First-principles data

We ran DFT (r2SCAN) on SiTa2 [I4/mcm, tetragonal] and found that its density is 13.48 g/cm³, its energy above competing phases is -4 meV/atom, its cohesive energy is 7.47 eV/atom and its states at Fermi level is 0.47 per eV per atom. Measurements on SiTa2 (I4/mcm) find a density of 13.5 g/cm³ (C16, calculated from lattice constants).
We ran DFT (r2SCAN) on As5Ca2Cu6 [I4/mmm, tetragonal] and found that its density is 6.27 g/cm³, its energy above competing phases is 21 meV/atom, its cohesive energy is 3.66 eV/atom and its states at Fermi level is 0.22 per eV per atom.
When Sm4Ag3Zn [P4/mmm] is calculated with DFT (r2SCAN), the density is 8.33 g/cm³, the energy above competing phases is 0 meV/atom and the states at Fermi level is 0.71 per eV per atom.
We ran DFT (r2SCAN) on Ga2GeMgN4 [I-42m, tetragonal] and found that its density is 5.27 g/cm³, its energy above competing phases is 24 meV/atom and its cohesive energy is 4.47 eV/atom.
When AlAs is calculated with r2SCAN+rVV10, the density is 3.72 g/cm³, the energy above competing phases is -608 meV/atom and the cohesive energy is 4.01 eV/atom. In the lab, it shows a density of 3.76 g/cm³ (zincblende) and a cohesive energy of 3.78 eV per atom (bulk 3D crystal).
When BeMo [Pm-3m, cubic] is calculated with DFT (r2SCAN), the density is 7.32 g/cm³, the energy above competing phases is 485 meV/atom, the cohesive energy is 4.48 eV/atom and the states at Fermi level is 0.82 per eV per atom.
We ran hybrid DFT (HSE06) on GdO8P2Tb [I-4m2, tetragonal] and found that its density is 5.70 g/cm³ and its energy above competing phases is 1 meV/atom.
When Ge4O9Sr [P321, trigonal] is calculated with DFT (r2SCAN), the density is 4.87 g/cm³, the energy above competing phases is -7 meV/atom and the cohesive energy is 5.14 eV/atom.
When Al3LiSc4 [Im-3m, cubic] is calculated with DFT (r2SCAN), the density is 2.84 g/cm³, the energy above competing phases is 4 meV/atom, the cohesive energy is 3.94 eV/atom and the states at Fermi level is 0.64 per eV per atom.
We ran DFT (r2SCAN) on CaNi3 [R-3m] and found that its density is 6.33 g/cm³, its energy above competing phases is -4 meV/atom, its cohesive energy is 4.13 eV/atom and its states at Fermi level is 0.69 per eV per atom.
When Al2Tc [Fddd, orthorhombic] is calculated with DFT (r2SCAN), the density is 5.87 g/cm³, the energy above competing phases is 47 meV/atom, the cohesive energy is 4.96 eV/atom and the states at Fermi level is 0.55 per eV per atom.
We ran r2SCAN+rVV10 on OSn [Cmce, orthorhombic] and found that its density is 6.33 g/cm³, its energy above competing phases is 191 meV/atom and its cohesive energy is 4.43 eV/atom. Experimentally, OSn (P4/nmm) has a cohesive energy of 837.1 kJ/mol (standard enthalpy of atomisation at 298 K). Experimentally, OSn (cubic or tetragonal) has a density of 6.446 g/cm³.
We ran DFT (r2SCAN) on NbCuGe [Pnma] and found that its density is 8.61 g/cm³, its energy above competing phases is 15 meV/atom, its cohesive energy is 5.06 eV/atom and its states at Fermi level is 0.10 per eV per atom.
We ran DFT (r2SCAN) on Ba3SrMg2Te2O12 [R3m] and found that its density is 6.28 g/cm³, its energy above competing phases is 5 meV/atom and its cohesive energy is 5.02 eV/atom.
We ran DFT (r2SCAN) on TbCdGa [P-62m] and found that its density is 8.57 g/cm³, its energy above competing phases is -33 meV/atom and its states at Fermi level is 0.12 per eV per atom.
When Ag2Cr2O7 [P-1, triclinic] is calculated with DFT (r2SCAN), the density is 4.91 g/cm³, the energy above competing phases is -19 meV/atom and the cohesive energy is 4.34 eV/atom. When it is measured, the density is 4.77 g/cm³ (triclinic).
We ran DFT (r2SCAN) on Ba2ZnN2 [I4/mmm] and found that its density is 5.43 g/cm³, its energy above competing phases is -51 meV/atom and its cohesive energy is 3.63 eV/atom.
When Ac3Si4Zn2 [C2/m, monoclinic] is calculated with r2SCAN+rVV10, the density is 7.19 g/cm³, the energy above competing phases is -21 meV/atom, the cohesive energy is 4.49 eV/atom and the states at Fermi level is 0.33 per eV per atom.
We ran r2SCAN+rVV10 on O4Se3Sm4 [Amm2, orthorhombic] and found that its density is 7.19 g/cm³ and its energy above competing phases is -15 meV/atom. Measurements on O4Se3Sm4 (phase not stated) find a density of 7.08 g/cm³ (directly measured density).
We ran DFT (r2SCAN) on Mg2O4Pt [Imma, orthorhombic] and found that its density is 6.60 g/cm³, its energy above competing phases is 11 meV/atom and its cohesive energy is 4.92 eV/atom.
We ran DFT (r2SCAN) on B4Co5Mg2 [Fmmm, orthorhombic] and found that its density is 5.74 g/cm³, its energy above competing phases is 33 meV/atom, its cohesive energy is 4.90 eV/atom and its states at Fermi level is 0.23 per eV per atom.
We ran r2SCAN+U on CrF5Mn [C2/c, monoclinic] and found that its density is 3.75 g/cm³ and its energy above competing phases is 23 meV/atom. When CrF5Mn (orthorhombic) is measured, the density is 3.72 g/cm³.
We ran DFT (r2SCAN) on ScSe8Ti4 [C2, monoclinic] and found that its density is 5.00 g/cm³, its energy above competing phases is 16 meV/atom, its cohesive energy is 4.76 eV/atom and its states at Fermi level is 0.07 per eV per atom.
We ran DFT (r2SCAN) on BaIn2Sb4 [Pnma] and found that its density is 6.06 g/cm³, its energy above competing phases is 18 meV/atom and its cohesive energy is 2.93 eV/atom. Experiment gives it a density of 6.327 g/cm³ (orthorhombic, calculated from lattice parameters).
When CuFe2Ge2 [Pmma, orthorhombic] is calculated with DFT (r2SCAN), the density is 7.88 g/cm³, the energy above competing phases is 52 meV/atom, the cohesive energy is 4.19 eV/atom and the states at Fermi level is 0.28 per eV per atom.
We ran DFT (r2SCAN) on O3Sn2Sr [Pnma, orthorhombic] and found that its density is 5.52 g/cm³, its energy above competing phases is 173 meV/atom and its cohesive energy is 4.67 eV/atom.
When GePdTi [P-62m, hexagonal] is calculated with DFT (r2SCAN), the density is 8.08 g/cm³, the energy above competing phases is 30 meV/atom, the cohesive energy is 4.93 eV/atom and the states at Fermi level is 0.36 per eV per atom.
When AgCu3 [P4/nmm, tetragonal] is calculated with DFT (r2SCAN), the density is 9.59 g/cm³, the energy above competing phases is 57 meV/atom, the cohesive energy is 3.58 eV/atom and the states at Fermi level is 0.29 per eV per atom.
When Cu2GeS2Se2Zn [Pmn21, orthorhombic] is calculated with DFT (r2SCAN), the density is 5.03 g/cm³, the energy above competing phases is 7 meV/atom and the cohesive energy is 3.50 eV/atom.
We ran DFT (r2SCAN) on Lu2Y [R-3m, rhombohedral] and found that its density is 7.89 g/cm³, its energy above competing phases is 40 meV/atom, its cohesive energy is 4.22 eV/atom and its states at Fermi level is 1.03 per eV per atom.
We ran DFT (r2SCAN) on CrLaOS2 [Pnma, orthorhombic] and found that its density is 5.09 g/cm³, its energy above competing phases is -26 meV/atom and its cohesive energy is 5.52 eV/atom.
When Hf2N3Sc [P-3m1, trigonal] is calculated with DFT (r2SCAN), the density is 10.68 g/cm³, the energy above competing phases is 11 meV/atom, the cohesive energy is 7.22 eV/atom and the states at Fermi level is 0.24 per eV per atom.